First-principles data

## polar o-phase (Pca21) ZrO₂ (100) film with 8 layers of metal ions and vacuum on both sides, polar axis ∥ c, uncapped, with in-plane lattice relaxation, areas quoted as cut
PBEsol on r2SCAN+rVV10 geometries results
remark: not checked against measurements
energy of the crystal that it was cut from relative to the bulk monoclinic (P21/c) phase: 52.3 meV per cation

## polar o-phase (Pca21) HfO₂ (111) film with 3 layers of metal ions and vacuum on both sides, 4 × (2 F in place of one O) on each side of the 45 Å² cell, polar c-axis, sides named by the as-cut polarization direction
LDA on r2SCAN+rVV10 geometries results
remark: not checked against measurements
energy of the crystal that it was cut from relative to the bulk monoclinic (P21/c) phase: 48.6 meV per cation

## polar o-phase (Pca21) Hf₀.₅Zr₀.₅O₂ (011) film with 8 layers of metal ions and vacuum on both sides, P ∥ c, alternating Hf/Zr planes, 4 H₂O(ads)/37 Å² on each face
LDA on r2SCAN+rVV10 geometries results
remark: not checked against measurements
energy of the crystal that it was cut from relative to the bulk monoclinic (P21/c) phase: 43.3 meV per cation